First-principles data

r2SCAN+rVV10 run on zincblende BeO with 41.7% Zn cation substitution, no applied stress, one SQS realization with cell contents Be28Zn20O48 finished: crystal volume per cation-sublattice site = 17.24 Å^3
r2SCAN+rVV10 run on Sr/Si co-substituted wurtzite AlN with cation-site fractions of 12.5% Sr and 12.5% Si, unstressed, one Al36Sr6Si6N48 SQS, uniform polarity inversion across the flat-layer hexagonal state (remark: this method missed its lab check; real films switch at far lower fields) finished: homogeneous-switching coercive field from the path's steepest slope, forward = 41.7 MV/cm, intrinsic coercive field for backward switching, from the steepest slope of the energy path = 39.7 MV/cm
PBEsol on r2SCAN+rVV10 geometries run on vacuum-separated HfO2 (010) slab containing 2 cation planes and constructed from the non-centrosymmetric orthorhombic structure (space group Pca2_1), polar c axis, 2 O replaced with F (2 F per O) on each face of a 26 Å² surface cell (remark: not checked against measurements; the bare film is only metastable; it may have no barrier to the lower form; only metastable) finished: reaction energy ΔE_r of the pristine film with HF, releasing H2O, per O replaced by 2 F (negative if favourable) = -2.150 eV
r2SCAN on r2SCAN+rVV10 geometries run on a free-standing (101) film of 6 cation layers cut from tetragonal (P42/nmc) ZrO2, indexed on a 3.6 × 3.6 × 5.2 Å cell, with 2 H2O taken up on each face, doped with 1 Sr for Zr and 1 O vacancy per 45 Å² cell, dopants in the outermost cation layer (remark: not checked against measurements; sensitive to the arrangement of H) finished: vacuum-level step change ΔΔE_vac (doped minus undoped, dopant side minus opposite side) = -1.14 eV
DD-r2SCAN run on wurtzite OZn (space group P6_3mc), Cu-on-Zn substitution paired with the Zn vacancy, net magnetization 3 μB (q = 0), 2 μB (q = -1) (remark: a lower electronic state was found; the carrier changes its orbital on the way; such barriers missed their lab check, and real ones can be far lower) finished: Marcus barrier for conduction-band electron capture by the 0 charge state = 0.41 eV, Marcus barrier for hole capture in charge state -1 = 0.05 eV
HSE06 (relaxed in HSE06) + transition-state theory with r2SCAN prefactors run on oxygen vacancy in amorphous In–Ga–Zn–O (In:Ga:Zn = 2:1:2), mean of the samples (remark: a learned potential made the glass; not checked against measurements) finished: common logarithm of the defect's diffusion coefficient in cm² s⁻¹, charge state +2, 100 °C = -20.9
r2SCAN (VASP) run on hexagonal CSi (space group P6_3mc), O substituting for Si at the (0001) triple Shockley-type stacking fault, (5,3) in Zhdanov notation,, 4H polytype, Zhdanov notation read towards the Si face, charge state 0 finished: defect relaxation volume away from the fault, in the bulk-like region = -0.1 Å^3
r2SCAN run on cubic AlAs (space group F-43m), [100] tensile test at a constant confining pressure of 8 GPa, other stresses relaxed, stress and strain measured from the hydrostatically compressed state finished: length of the most stretched Al–As bond at 12.5% tensile strain = 2.430 Å, length of the most stretched Al–As bond at 15% tensile strain = 2.443 Å, length of the most stretched Al–As bond at 17.5% tensile strain = 2.458 Å, length of the most stretched Al–As bond at 20% tensile strain = 2.474 Å
r2SCAN ΔSCF on r2SCAN+rVV10 geometries run on α-cristobalite SiO2(101) slab with single (Q3) silanols at a coverage of 4.9 nm⁻², C atom (in C5O5W; bonded to O and W; C-O 1.14 Å, C-W 2.05 Å; one of 4 alike) of the adsorbed product of the step W(CO)6 → W(CO)5* + CO, adsorption density 0.61 nm⁻² (remark: its lab check passed, but had no case like this; the product may have lower forms) finished: C 1s binding energy (referenced to the vacuum level of the adsorbate-free surface, calibrated to one measured line) = 292.37 eV
r2SCAN+rVV10 run on β-Si3N4(0001) with Cl and NH coverages of 6.0 and 6.0 nm⁻², etch step (*N)SiCl3 + HCl(g) → *NH + SiCl4(g) (HCl breaking the last Si-N back bond; once the site has reacted with 2 HCl), simulation box with 1.50 nm² in-plane area (remark: includes the strain of a crowded layer; one edge is a state of the slab's back) finished: E_HOMO (slab, before reaction, vs. vacuum) = -6.51 eV, E_LUMO (slab, before reaction, vs. vacuum) = -1.89 eV, vacuum-aligned highest occupied level of the product slab, free of gaseous products = -6.28 eV
r2SCAN+rVV10//rev-vdW-DF2 run on the reaction Si3H8* → SiH3SiH2SiH2* + H* on Si-terminated IrSi(011) (axes b < a < c) precovered with 7.6 Si per nm², 1.57 nm² cell (remark: the same calculation in rev-vdW-DF2 missed its lab check on clean surfaces' barriers) finished: forward activation barrier from the adsorbed reactant = 0.38 eV, activation barrier for the back reaction starting from separately adsorbed products = 1.65 eV, TS energy vs. gas-phase reactant = -0.21 eV
ωB97M-V/SMD//B3LYP-D4 with 12 explicit outer waters run on aqueous complex formation ([Co(NO3)(H2O)5]^2+ + NO3^- = [Co(NO3)2(H2O)4]^+ + H2O), ligand, in any protonation state: nitrate (remark: this method missed its lab check; the method's mean absolute error on like measurements is 2.5 log units) finished: log10 K_assoc at T = 25 °C = -1.0, standard Gibbs free energy of reaction at 25 °C = 5.5 kJ/mol
TASK run on interfacial N dangling bond backed by three Ga, with F added, in Al2O3/GaN(0001), in the GaN, 1.3 Å away from interface 2 with Al2O3, nitrogen face (000-1) (remark: one site in one model; a lower structure may be missing; the passivant doesn't stay bonded at the defect; the defect moves or rebonds away from this site; its depth differs with its charge; the same calculation in HSE06 missed its lab check) finished: thermodynamic charge transition level ε(-1/-2) referenced to the GaN valence band maximum = 1.43 eV
DD-PBE0 on HSE06 geometries run on wurtzite AlN, B-on-Al substitution paired with a Zr-on-Al substitution, net charge -1, S = 1 spin state, roughly Cs-symmetric (remark: sensitive to the k-mesh) finished: total spin population on the Al atoms = 0.53 electrons, total spin population on the B atoms = 0.02 electrons, total spin population on the N atoms = 0.48 electrons, total spin population on the Zr atoms = 0.97 electrons
r2SCAN+rVV10 run on BiSbTe3 (space group P2/m), N on Te's site, an ordered alloy, on the 2n site with 1 Sb + 2 Bi neighbours at a mean 3.04 Å finished: nitrogen Bader net charge at a total defect charge of -1 = -1.39 e
r2SCAN+rVV10 run on a 5-atom Zn cluster on monolayer 1T-HfS2, lowest flat-lying form finished: shortest Zn-Zn internuclear distance in the cluster = 2.41 Å, nearest-neighbour distance to surface S = 2.44 Å, Bader net charge on the supported cluster (positive = electron-deficient) = 1.44 e, Hirshfeld-partitioned net spin moment on the supported cluster = 0.0 Bohr magnetons, adhesion energy from a single-point free-cluster reference at the supported geometry (positive if bound) = 3.87 eV
PBEsol on r2SCAN geometries run on TiB2 (space group P6/mmm), Bi on Ti's site (remark: not checked against measurements; may not be converged with the cell's size) finished: solution energy of Bi relative to bulk Bi and bulk Ti = 10.62 eV
r2SCAN run on amorphous oxide of Ga and Zn in the atomic ratio 5:1, Ga atom (bonded to 4 O and 1 H; to 4 O without the defect; 1.76 Å from the defect) at interstitial H (charge -1; as H on metal; nearest metals Zn at 1.6 Å, Ga at 1.8 Å, Ga at 2.7 Å, Ga at 2.8 Å and Ga at 2.8 Å) (remark: not checked against measurements; a learned potential made the glass; usually not the lowest form at this charge; without the cell's charged background, about 0.2 eV higher per unit of positive charge; with the core hole its sign may differ) finished: initial-state gallium 1s core-electron binding energy minus its mean value in the film without defects = 0.24 eV, defect-induced initial-state shift in the Ga 1s binding energy of the same atom = -0.15 eV
rev-vdW-DF2 run on reaction Rh(acac)(cod)* + O* → Rh(CH3C(O)CHC(CH2)O)(cod)* + OH* on Rh(211) precovered with 7.9 O per nm², 1.78 nm² cell, acac: acetylacetonate, cod: 1,5-cyclooctadiene (remark: this method missed its lab check on clean surfaces' barriers; the barrier may be too high, as the path starts above the reactants' lowest state; the layer rearranges into a higher form than its reference, and a lower one may exist; the clean surface was searched harder than the layer; it binds differently on the clean surface; the clean surface's cell may differ in width) finished: change in transition-state energy from the clean surface, with both energies relative to the gas = 3.45 eV
PBEsol run on pristine Ag(111), band of the symmetric C-H stretch of CH3 bonded to N (2 modes per cell) at the reacting site after the step SiMe3(NMe2) → SiMe3* + NMe2*, computational cell 1.2 nm² in area (remark: the product may have lower forms) finished: mean bond distance of the stretching bonds = 1.112 Å
r2SCAN run on Nb at the Cu(111)/TiN(111) coincidence interface with N-terminated TiN, 1 solute per 0.66 nm², 4:3 surface unit cell match, twist angle 30°, TiN strain -2.4% and -2.4% (remark: not checked against measurements; an idealized interface, with no sites tried inside the TiN; may depend strongly on the coverage; the two sides sheared, so it depends on the coverage) finished: segregation energy at the most stable site, relative to a substitutional site in bulk Cu (negative = favorable segregation) = -2.35 eV
r2SCAN run on zinc blende GaN with Mg on 12.5% of the cation sites and Sn on 12.5% of the cation sites, stress-free, one quasi-random Ga36Mg6Sn6N48 cell (remark: not checked against measurements) finished: relative energy with respect to the wurtzite phase = -1.3 meV per formula unit
r2SCAN on r2SCAN+rVV10 geometries run on clean (001) face of TiSi2 in the C54 structure, surface Ti atom (bonded to 8 Si, and to F of the adsorbate; 0.1 Å above the adsorbate-free surface's top heavy atom; one of 3 alike) beside reacted TaF5 (split into F4Ta (on Si and Ti) and F (on Ti)), adsorption density 0.64 nm⁻² (remark: the thin slab distorts; the surface is metastable, as it has a lower form; other products may be lower) finished: ground-state QTAIM charge of Ti = 1.39 e, Q_Bader of Ti (final state, incl. core-hole charge) = 0.99 e, highest minus lowest initial-state Ti 2p3/2 core-level shift (CLS) among like atoms = 0.13 eV
LAK ΔSCF on r2SCAN geometries run on amorphous form of InGaZnO4, nearest metal to an H on metal at interstitial H (charge -1) (remark: not checked against measurements; a learned potential made the glass; without the cell's charged background, about 0.2 eV higher per unit of positive charge; some sites aren't minima in HSE06; some sites include a lasting rearrangement of the glass; most sites probably have a lower form) finished: average Ga 2p binding energy shift for 18 sites occupied by Ga, with respect to the Ga average in the defect-free film = -0.17 eV, Ga 2p binding energy minus its mean value in the defect-free film (minimum over 18 Ga sites) = -0.49 eV, Ga 2p core-level binding energy shift relative to the Ga average in the defect-free film (maximum over 18 sites where the atom is Ga) = 0.48 eV, average Ga 2p binding energy of the 8 sites bonded to 4 O and 1 H minus the average for Ga in the defect-free film = -0.21 eV